Simulation summary

[rVV10] RuVN2 [P-6m2]: formation energy from the elements = -0.18 eV per atom
[SevenNet-0 (machine-learned potential)] PbTiS3 [P4mm]: formation energy from the elements = -0.92 eV per atom
[DFT (PBE)] Al3PN2 [P3m1]: formation energy from the elements = -0.84 eV per atom
[MACE-MPA-0 (machine-learned potential)] TiNbC [R3m]: formation energy from the elements = -0.58 eV per atom
[DFT (r2SCAN)] Al2CGe [P63/mmc]: formation energy from the elements = -0.06 eV per atom
[DFT-LDA] CaAlSiH [P3m1]: formation energy from the elements = -0.48 eV per atom
[SevenNet-l3i5 (machine-learned potential)] TaWMo2 [F-43m]: formation energy from the elements = -0.13 eV per atom
[PET-MAD-S 1.6 (machine-learned potential)] ordered Hf0.25Zr0.75C [P4/mmm]: formation energy from the elements = -1.07 eV per atom
[DFT (PBEsol)] AlTiC2 [R-3m]: formation energy from the elements = -0.13 eV per atom
[PET-OMAD-S (machine-learned potential)] CaAuP [F-43m]: formation energy from the elements = -0.62 eV per atom
[PET-OMat-S (machine-learned potential)] IrPtAg2 [P4/mmm]: formation energy from the elements = 0.31 eV per atom
[PET-MAD-S 1.6+D3(BJ) (machine-learned potential)] 15R-carborundum: formation energy from the elements = -0.36 eV per atom; vs experiment: formation enthalpy = -65.6 kJ/mol (15R, 298 K)
[optB88-vdW] Ta2ZrC3 [I4/mmm]: formation energy from the elements = -0.86 eV per atom
[DFT (PBE)] cubic dilithium sulfide: formation energy from the elements = -1.36 eV per atom; vs experiment: formation enthalpy = -1.525 eV/atom (298.15 K)
[DFT-LDA] Y2ScInN4 [R-3m]: formation energy from the elements = -1.61 eV per atom
[DFT (PBE)] SnWO4 [I41md]: formation energy from the elements = -1.66 eV per atom; vs experiment: SnWO4 (phase not stated): formation enthalpy = -1163 kJ/mol (298 K)
[DFT (r2SCAN)] tin triphosphide [R-3m]: formation energy from the elements = -0.03 eV per atom
[DFT (PBE)] chalcopyrite-type LiPN2: formation energy from the elements = -0.76 eV per atom
[DFT (r2SCAN)] ordered Sc0.5In0.5N [P4/mmm]: formation energy from the elements = -1.03 eV per atom
[MACE-MPA-0 (machine-learned potential)] TaWSi4 [P4/mmm]: formation energy from the elements = -0.38 eV per atom
[DFT (PBE)] wurtzite boron monophosphide: formation energy from the elements = -0.42 eV per atom; vs experiment: BP (cubic, F-43m): formation enthalpy = -115.5 kJ/mol (298 K)
[DFT (PBEsol)] CuGeP2 [I-42d]: formation energy from the elements = -0.05 eV per atom
[DFT (PBE)] scheelite calcium wolframate: formation energy from the elements = -2.64 eV per atom; vs experiment: formation enthalpy = -392.5 kcal/mol (298 K)
[SevenNet-l3i5 (machine-learned potential)] Hf2ZrNbN4 [I-4m2]: formation energy from the elements = -1.58 eV per atom
[DFT-LDA] AuAg2Sb [P3m1]: formation energy from the elements = 0.17 eV per atom
[DFT (r2SCAN)] Rb4Cl3F [Pm-3m] (remark: doubtful: it includes the strain energy of another functional's geometry): formation energy from the elements = -2.31 eV per atom
[DFT-LDA] Ta2TiC3 [Immm]: formation energy from the elements = -0.83 eV per atom
[DFT (r2SCAN)] AlB2-type zirconium boride [P6/mmm]: formation energy from the elements = -1.07 eV per atom; vs experiment: formation enthalpy = -78 kcal/mol (hexagonal)
[DFT (r2SCAN)] Ba2PCl [R-3m]: formation energy from the elements = -1.96 eV per atom
[PET-MAD-S 1.6 (machine-learned potential)] LaN2 [Fm-3m]: formation energy from the elements = 0.24 eV per atom
[DFT (PBEsol)] Pt2Ga3 [P-3m1]: formation energy from the elements = -0.61 eV per atom
[DFT (PBE)] GaAlBP3 [P3m1] (remark: doubtful: it includes the strain energy of another functional's geometry): formation energy from the elements = -0.23 eV per atom